Calculated properties

crystal, space group, system, functional, remark, result
Hf₃ZrSe₃Te₅, "P3m1, trigonal", -, MS0, -, DOS near EF (about ±0.4 eV) 0.186 states/eV per atom
TaWMo₁₄, "P4/mmm, tetragonal", "Nb at the Mo position (site 3 of 5), 1 in 28", HISS, -, DOS near EF (about ±0.4 eV) 0.362 states/eV per atom
famatinite (Cu₃SbS₄), -, -, rev-vdW-DF2, -, DOS near EF (about ±0.4 eV) 0.296 states/eV per atom
Cu₂Al₃, "P3̄m1, trigonal", "In at the Al position (6-fold site), 1 in 18", DFT (PBEsol), -, DOS near EF (about ±0.4 eV) 0.270 states/eV per atom
Co₂Pd₃Ni₂, "R3m, rhombohedral", "Cu at the Co position (next to 6 Co and 6 Pd), 12.5% Cu", r2SCAN meta-GGA, -, DOS near EF (about ±0.4 eV) 0.990 states/eV per atom; spin polarization near the Fermi level -67.64 %; total magnetic moment per cell 22.29 μB; maximum spin magnetic moment on a single atom 2.119 μB
Ca₂AgSi₃, "Fmmm, orthorhombic", "Pt at the Ag position, 1 in 4", DFT (PBEsol), -, DOS near EF (about ±0.4 eV) 0.265 states/eV per atom
Zr₆ZnN, "P1̄, triclinic", "Hf at the Zr position (13-fold site), 1 in 18", DFT (PBEsol), -, DOS near EF (about ±0.4 eV) 0.854 states/eV per atom
Sc₄C₂F, "R3̄m, rhombohedral", "neutral F self-interstitial, 28-atom cell", r2SCAN meta-GGA, "doubtful: the cells may differ in a second way, such as a distortion that only some of them made, so their differences needn't come from the stated change", DOS near EF (about ±0.4 eV) 0.384 states/eV per atom
Sc₃Ti₂TaN₆, "C2/m, monoclinic", "Nb at the Ti position, 1 in 6", DFT (PBEsol), -, DOS near EF (about ±0.4 eV) 0.323 states/eV per atom
La2Cu6Al, P-3m1, -, r2SCAN meta-GGA, -, DOS near EF (about ±0.4 eV) 0.519 states/eV per atom
Y₃RuAl₃Sn₂, "P31m, trigonal", "neutral Sn vacancy, 27-atom cell", DFT (PBEsol), -, DOS near EF (about ±0.4 eV) 0.445 states/eV per atom
MoCo₂Al, "Fm3̄m, cubic", "neutral Mo-on-Co antisite defect, 32-atom cell", BEEF-vdW, -, DOS near EF (about ±0.4 eV) 0.751 states/eV per atom; spin polarization near the Fermi level 26.57 %; total magnetic moment per cell 20.3 μB; maximum spin magnetic moment on a single atom 1.298 μB
Mg₉In₂Sn, "P4/mmm, tetragonal", "neutral In self-interstitial, 24-atom cell", r2SCAN meta-GGA, -, DOS near EF (about ±0.4 eV) 0.363 states/eV per atom
CaZrN₂, "Imma, orthorhombic", -, HSE03+SOC, -, DOS near EF (about ±0.4 eV) 0.044 states/eV per atom
Sc₆In₂O, "Fm3̄m, cubic", "Si at the In position, 1 in 8", DFT (PBEsol), -, DOS near EF (about ±0.4 eV) 1.009 states/eV per atom
Rh₁₄CuAl, "P4/mmm, tetragonal", -, DFT (PBEsol), -, DOS near EF (about ±0.4 eV) 1.276 states/eV per atom
HfCrP, "Pnma, orthorhombic", -, vdW-DF-cx, -, DOS near EF (about ±0.4 eV) 0.852 states/eV per atom; spin polarization near the Fermi level 31.04 %; maximum spin magnetic moment on a single atom 0.863 μB
Zr₂CuSi₄, "Cmcm, orthorhombic", -, DFT-LDA, -, DOS near EF (about ±0.4 eV) 0.283 states/eV per atom
Ag₂PO₄, "Fddd, orthorhombic", "S at the P position, 1 in 6", DFT-LDA, -, DOS near EF (about ±0.4 eV) 0.333 states/eV per atom
V₂Pd, "Fd3̄m, cubic", -, optB88-vdW, -, DOS near EF (about ±0.4 eV) 0.956 states/eV per atom
Pt₂Sn₃, "P6₃/mmc, hexagonal", "W at the Sn position (10-fold site), 16.7% W", r2SCAN meta-GGA, -, DOS near EF (about ±0.4 eV) 0.465 states/eV per atom
VMoIr₆, "P6̄m2, hexagonal", "Cu at the Ir position (site 2 of 2), 8.33% Cu", r2SCAN meta-GGA, -, DOS near EF (about ±0.4 eV) 0.588 states/eV per atom
CoPd3, P4/mmm, "Zn substituting for Pd (next to 12 Pd), 1 in 24", HSE06 hybrid DFT, -, DOS near EF (about ±0.4 eV) 0.331 states/eV per atom; spin polarization near the Fermi level -30.02 %; maximum spin magnetic moment on a single atom 2.450 μB
rock-salt CdSe, -, "I at the Se position, 1 in 16", DFT (PBEsol), -, DOS near EF (about ±0.4 eV) 0.087 states/eV per atom
Ru₃Rh₄Co₇, "P3m1, trigonal", "Mn at the Co position (site 1 of 7), 4.76% Mn", DFT (PBEsol), -, DOS near EF (about ±0.4 eV) 1.226 states/eV per atom; spin polarization near the Fermi level -6.47 %; total magnetic moment per cell 33.08 μB; maximum spin magnetic moment on a single atom 2.489 μB
Si₂C, "I4̄m2, tetragonal", "neutral Si vacancy (next to 4 C), 54-atom cell", r2SCAN meta-GGA, -, DOS near EF (about ±0.4 eV) 0.157 states/eV per atom
La₄ZrSc₃Bi₂Sb₂, "C2, monoclinic", -, r2SCAN meta-GGA, -, DOS near EF (about ±0.4 eV) 1.254 states/eV per atom
Ba₆AgN, "R3̄, rhombohedral", "neutral H at an interstitial site, 32-atom cell", HSE06 hybrid DFT, -, DOS near EF (about ±0.4 eV) 0.847 states/eV per atom
Sr₂In₃, "C2/m, monoclinic", -, vdW-DF3-opt1, -, DOS near EF (about ±0.4 eV) 0.755 states/eV per atom
Y₂IrNi₃As₄, "P4̄m2, tetragonal", -, DFT (PBEsol), -, DOS near EF (about ±0.4 eV) 0.493 states/eV per atom
Y₃TaPt₁₂, "P4/mmm, tetragonal", "neutral Ta-on-Y antisite defect (site 2 of 2), 32-atom cell", r2SCAN+SOC, -, DOS near EF (about ±0.4 eV) 0.332 states/eV per atom
Fe₇Ir, "I4/mmm, tetragonal", "neutral Ir vacancy, 32-atom cell", r2SCAN meta-GGA, -, DOS near EF (about ±0.4 eV) 0.686 states/eV per atom; spin polarization near the Fermi level -53.70 %; total magnetic moment per cell 79.65 μB; maximum spin magnetic moment on a single atom 2.981 μB